DFT results

| crystal | space group | theory | result |
|---|---|---|---|
| CaSc2Pt3 | P4/mmm | r2SCAN meta-GGA | bulk elastic modulus 111 GPa |
| Ti6C2O | P42/mnm | r2SCAN meta-GGA | stiffness matrix element C11 311 GPa; stiffness matrix element C12 164 GPa; stiffness matrix element C13 101 GPa; stiffness matrix element C33 407 GPa; stiffness matrix element C44 128 GPa; stiffness matrix element C66 144 GPa |
| Sc6Ga2CO | Fm-3m | r2SCAN meta-GGA | interband contribution to ε2 at 0.5 eV 0.11; interband contribution to ε2 at 0.75 eV 0.60; interband contribution to ε2 at 1 eV 4.4; interband contribution to ε2 at 1.25 eV 17; interband contribution to ε2 at 1.5 eV 21; interband contribution to ε2 at 2 eV 24 |
| monoclinic Ba2GaPd6Zn | No. 12 | r2SCAN meta-GGA | mean Bader charge on barium atoms 1.30 e; mean Bader charge on palladium atoms -0.53 e; mean Bader charge on zinc atoms 0.22 e; mean Bader charge on gallium atoms 0.39 e |